Calculated properties

[r2SCAN+rVV10] AgCl6PdRb in P312: electron eff. mass (ab plane) = 6.8 m_e, conduction-band effective mass along c = 6.3 m_e
[r2SCAN+rVV10] C3H6N2O in I4_1/a: electron eff. mass (ab plane) = 1.8 m_e
[r2SCAN+rVV10] CuSO4 in P21/m: effective mass of electrons along the crystallographic b axis = 8.1 m_e
[DFT (r2SCAN)] AsCuF6 in P-31c: electron eff. mass (ab plane) = 0.57 m_e, conduction-band effective mass along c = 0.63 m_e
[DFT (r2SCAN)] Cu2SiS3 in Imm2: m_e*[100] = 0.19 m_e, effective mass of electrons along the crystallographic b axis = 0.78 m_e, conduction-band effective mass along c = 3.5 m_e
[r2SCAN+rVV10] FRbSTl2 in P2_1/m: effective mass of electrons along the crystallographic b axis = 0.30 m_e, electron effective mass at 2° from the normal to the bc plane = 0.57 m_e, conduction-band effective mass at 2° from the c axis = 1.8 m_e
[DFT (r2SCAN)] K2TlGa3F12 in R-3m: electron eff. mass (ab plane) = 0.97 m_e, conduction-band effective mass along c = 21 m_e
[DFT (r2SCAN)] F6SnSr in R-3: electron eff. mass (ab plane) = 0.74 m_e, conduction-band effective mass along c = 0.73 m_e
[DFT (r2SCAN)] Ca3Ga2P4 in Pnnm: conduction-band effective mass along c = 0.14 m_e, effective mass of electrons along the crystallographic b axis = 1.5 m_e, m_e*[100] = 2.3 m_e
[r2SCAN+U] CuNiO6Pt2 in Cmmm: m_e*[100] = 3.1 m_e, effective mass of electrons along the crystallographic b axis = 3.1 m_e, conduction-band effective mass along c = 6.4 m_e
[DFT (r2SCAN)] F3InNa in C2/m: electron effective mass in a direction tilted 7 degrees from the perpendicular to the ab plane = 0.50 m_e, effective mass of electrons along the crystallographic b axis = 0.58 m_e, electron effective mass along a direction 7° from [100] = 0.90 m_e
[DFT (r2SCAN)] AgF7Ir in Pnma: m_e*[100] = 0.57 m_e, conduction-band effective mass along c = 0.67 m_e, effective mass of electrons along the crystallographic b axis = 3.0 m_e
[r2SCAN+rVV10] AgInSiSe4 in I-4: electron eff. mass (ab plane) = 0.18 m_e, conduction-band effective mass along c = 0.35 m_e
[r2SCAN+rVV10] ordered CdTe0.5S0.5 in R3m: electron eff. mass (ab plane) = 0.12 m_e, conduction-band effective mass along c = 0.14 m_e
[r2SCAN+rVV10] Br3OSc2 in C2/m: effective mass of electrons along the crystallographic b axis = 2.1 m_e, electron effective mass along a direction 19° from [100] = 2.9 m_e, electron effective mass in a direction tilted 19 degrees from the perpendicular to the ab plane = 7.5 m_e
[r2SCAN+rVV10] CaCs2S4Sn2 in C2/m: effective mass of electrons along the crystallographic b axis = 0.30 m_e, electron effective mass in a direction tilted 21 degrees from the perpendicular to the ab plane = 0.59 m_e, electron mass 2° off the [10−1] direction = 1.3 m_e
[r2SCAN+rVV10] C14H19BO4 in P2_1: effective mass of electrons along the crystallographic b axis = 2.2 m_e
[DFT (r2SCAN)] MgNa2O12Si5 clinopyroxene: effective mass of electrons along the crystallographic b axis = 0.46 m_e, conduction-band effective mass normal to that direction = 0.45 m_e
[r2SCAN+rVV10] Cs3S8Sm3Zr in R-3m: electron eff. mass (ab plane) = 0.53 m_e, conduction-band effective mass along c = 1.0 m_e
[r2SCAN+rVV10] CsK3Se2 in Pmc21: conduction-band effective mass along c = 0.30 m_e, effective mass of electrons along the crystallographic b axis = 0.31 m_e, m_e*[100] = 0.31 m_e
[r2SCAN+rVV10] C2H7ClN4O4S in P-1: electron mass 5° off the [1−1−1] direction = 1.6 m_e, electron effective mass at 22° from the normal to the bc plane = 5.8 m_e
[r2SCAN+U] K2MnSi4O10 in P-1: electron mass 4° off the [1−1−1] direction = 0.49 m_e, electron mass 24° off the [110] direction = 0.52 m_e, electron mass 17° off the [01−1] direction = 0.54 m_e
[r2SCAN+rVV10] C13H14Cl2N2Zn in P21/m: effective mass of electrons along the crystallographic b axis = 1.0 m_e, m_e*[100] = 1.7 m_e
[r2SCAN+rVV10] Ba8Bi4H2O in I4/mmm: electron eff. mass (ab plane) = 0.19 m_e, conduction-band effective mass along c = 2.1 m_e